First-principles data

[r2SCAN+rVV10 on rev-vdW-DF2 geometries] bare Cu(110) substrate, ordered monolayer of the amine C8H19N (R-NH2 → RNH2*, R = octyl), 3.72 molecules per nm², 1 per cell (remark: not checked against measurements): WF of the uncoated surface = 4.55 eV
[optB88-vdW//rev-vdW-DF2] the reaction Al(N(CH3)2)3* → Al(N(CH3)2)2* + N(CH3)2* on Al-terminated RuAl(100) precovered with 5.0 Cl per nm², 1.61 nm² cell (remark: the same calculation in rev-vdW-DF2 missed its lab check on clean surfaces' barriers; the layer rearranges into a higher form than its reference, and a lower one may exist): forward activation barrier from the adsorbed reactant = 1.50 eV
[spin-polarized r2SCAN+rVV10 on geometries relaxed without spin] wurtzite Al0.67Sc0.33N(0001) capacitor with short-circuited Pt(111) electrodes, 8 cation planes thick, ordered alloy with zigzag chains of the rarer cation, fcc Pt strained to fit the film, abrupt single-domain model, with Ga in place of all the outermost cations at its top interface, polarized away from the top interface (remark: the same calculation in HSE06 missed its lab check): electron injection barrier at the electrode from which the polarization points away = 1.63 eV, electron Schottky barrier height with polarization pointing toward the interface = 2.21 eV, p-type Schottky barrier with polarisation pointing away from the interface = 1.72 eV, Φp (P pointing toward the interface) = 1.14 eV
[HSE06 ΔSCF on r2SCAN geometries] baddeleyite-type hafnia, complex formed by substitutional Sn on the Hf site and Cu at an interstitial site (Sn_Hf–Cu_i), charge +3, atom: Sn with 7 O at 2.03 to 2.39 Å, part of the defect (remark: such values missed their lab check, which had only other elements): Sn 3d core-level binding energy shift relative to substitutional Sn on the Hf site in charge state 0 = 0.74 eV
[DD-PBE0 on HSE06 geometries] wurtzite AlN in P63mc, C on N's site next to Mg on Al's site, charge +1, spin 1/2, about C1 symmetry, nucleus: Al with 4 N at 1.87 to 1.96 Å, 2.91 Å from the atom with the most spin (remark: this charge is never the stable one): e²qQ/h of ²⁷Al = 8.58 MHz, spin density integrated over the atom's Voronoi cell = 0.017 electrons
[DD-PBE0 on HSE06 geometries] wurtzite gallium(III) nitride in P63mc, complex formed by substitutional Ca on the Ga site and substitutional S on the N site (CaGa–SN), charge +1, spin 1/2, about Cs symmetry: combined contribution of all calcium atoms to the net spin magnetisation = 0.04 electrons, combined contribution of all gallium atoms to the net spin magnetisation = -0.02 electrons, combined contribution of all nitrogen atoms to the net spin magnetisation = 0.97 electrons, combined contribution of all sulfur atoms to the net spin magnetisation = 0.00 electrons
[ωB97M-V/SMD//B3LYP-D4] W–O bond cleavage in WO2(OH)-OWO2OH (a cluster model of WO3) by H3PO4 in aqueous solution, 1 further explicit water, etchant at 1 mol/L, a path on which the metal first binds the new group (remark: this method missed its lab check; the metal has fewer neighbors than in many solids, so may react far more easily than its film; the metal may hold too few waters; ωB97M-V's barriers on metals are below measured ones; forms with a further bridge, which can be much lower, were left out): Gibbs free energy of activation ΔG‡ at 25 °C for the greatest climb from the reactants or any previously reached minimum = 34.5 kJ/mol, log10 of the pseudo-first-order Eyring rate constant per bond in s⁻¹ at 25 °C and 1 mol/L etchant = 6.7
[DD-PBE0 on HSE06 geometries] alpha-aluminum oxide, substitutional Ni on the Al site (NiAl), charge 0, spin 1/2, about C1 symmetry: combined contribution of all aluminum atoms to the net spin magnetisation = 0.00 electrons, combined contribution of all nickel atoms to the net spin magnetisation = 0.91 electrons, combined contribution of all oxygen atoms to the net spin magnetisation = 0.09 electrons
[harmonic transition-state theory on r2SCAN+rVV10//rev-vdW-DF2] reaction SiH3Cl* → SiH2Cl* + H* on Si-terminated MnP-type RhSi(011) (axes b < a < c) precovered with 4.4 PF3 per nm², 1.58 nm² cell (remark: the same calculation in rev-vdW-DF2 missed its lab check on clean surfaces' barriers): 300 °C reverse rate constant per site at unit coverages, log10(k/s⁻¹) = 6.7
[RPBE on r2SCAN geometries] MoC (molybdenum monocarbide) in P-6m2, vacancy-assisted Pt migration, on Mo's site, paired with a vacancy of Mo (remark: not checked against measurements): binding energy of the solute–vacancy pair (positive values mean binding) = 0.77 eV
[r2SCAN+rVV10] Ag(111) + 10.4 S/nm² (adsorbed on the bare surface), 0.86 nm² cell (remark: a rebuilt layer, which a real surface needn't reach; from a provisional projection): back-bond strength as mean ICOHP before modification, Ag–Ag bonds that stay intact at surface Ag bonding to 1 added S = -0.60 eV, mean ICOHP per intact Ag–Ag back bond in the modified surface, surface Ag carrying 1 added S = -0.59 eV
[HSE06 on r2SCAN geometries] In-Ga-Zn oxide (amorphous, 4:1:1 metal atomic ratio), In atom (bonded to 6 O; 2.64 Å from the defect) at interstitial H (charge +1; as a hydroxyl; nearest metals Zn at 2.5 Å, In at 2.6 Å, In at 2.6 Å, In at 3.3 Å and Zn at 3.4 Å) (remark: such values missed their lab check, which had only other elements; a learned potential made the glass): ¹¹⁵In NQCC (C_Q) = -249 MHz
[r2SCAN+rVV10] otherwise H-covered Si(110), band of the rock of BH2 bonded to Ge (mixed with the bend of SiH bonded to Ge and two Si; one mode per cell) at the reacting site after the step BH3(g) → BH2* + H* (at two bonded surface atoms (bare Ge and bare Ge)), 1.3 nm² cell (remark: not checked against measurements; the product may have lower forms): IIR per cell (E ⊥ surface) = 0.3 km/mol
[PW6B95-D3(BJ)//ωB97X-D3(BJ)] reactant complex (RC) of CoCl2 + HN(CH3)2 → Co(N(CH3)2)Cl + HCl, a gas-phase protolysis, quartet (remark: not checked against measurements): H_rel (298 K, separated reactants as zero) = -128.4 kJ/mol
[r2SCAN+rVV10] otherwise bare InN(10-10), reaction Ga(C2H5)3(g) + NH2* → NH(Ga(C2H5)2)* + C2H6(g) (exchange with a surface group; the two bonds swap partners) at a surface In atom, a neighbouring N bears H, 1.61 nm² cell (remark: not checked against measurements; a higher saddle may lie on the way; other bonds change too; the surface rearranged as it relaxed): activation barrier relative to an intermediate = 2.73 eV, ΔE‡ measured from the infinitely separated reactants = -0.06 eV, reverse barrier relative to an intermediate state = 1.80 eV, overall energy barrier including desorption (largest rise from any state to a later one) = 2.80 eV
[r²SCAN] interstitial Ir in amorphous Si2N2O, charge +3, mean over cells' lowest sites (remark: this method missed its lab check; a learned potential made the glass; the guest binds to a flaw of the glass in some cells): shortest Ir–X distance (X = any atom) = 2.03 Å